{"compound": "Cd2PbSiAs4", "space_group": "I-42m", "method": "PET-MAD-S 1.6 (machine-learned potential)", "bulk modulus B [GPa]": 56}
{"compound": "Rh4Fe", "space_group": "R-3m", "system": "12 GPa", "method": "DFT (LDA)", "average DOS within approximately ±0.2 eV of the Fermi level [states/eV per atom]": 1.273, "spin polarization near the Fermi level [%]": 1.34, "maximum local spin moment [μ_B]": 2.283}
{"compound": "Hf4Pd4TlInSb2", "space_group": "I-4", "method": "DFT-HSE06", "computed band gap Eg [eV]": 0.54}
{"compound": "PbGeTe6", "space_group": "P4/mmm", "method": "TM", "average DOS within approximately ±0.2 eV of the Fermi level [states/eV per atom]": 0.397}